AlFeNiTi (F-43m), neutral antisite iron on the titanium sublattice, supercell size: 32 atoms, reference: pure elements by PET-OMat-S (machine-learned potential) => energy of formation 1.05 eV